First-principles data

Task: estimate the revTPSS result for GaW$_{2}$Si$_{3}$ (P4mm).
Answer: density of states within about 0.4 eV of the Fermi energy 0.318 states/eV per atom

Task: estimate the HISS result for $\mathrm{Ta_{V}}$ in InVHf$_{2}$ (P4/mmm) (on 1 of 8 sublattice sites) (remark: doubtful: the cells may be in different spin or electronic states, so their differences needn't come from the stated change).
Answer: density of states within about 0.4 eV of the Fermi energy 0.469 states/eV per atom